Simulation summary

1. a-InGaZnO<sub>4</sub> obtained at a quenching rate of 270 K ps⁻¹, O atom (bonded to 1 In, 1 Ga and 2 Zn; 3.17 Å from the defect) at an O vacancy (charge +2; the missing O was bonded to 2 In and 1 Zn; nearest metals Zn at 2.0 Å, In at 2.5 Å, In at 2.6 Å, Zn at 2.8 Å and Zn at 3.0 Å): LAK on r2SCAN geometries (remark: such values missed their lab check; a learned potential made the glass; includes a lasting rearrangement of the glass; the sign means little, as η is near 1) electric quadrupole coupling constant C_Q of the O-17 nucleus -2.14 MHz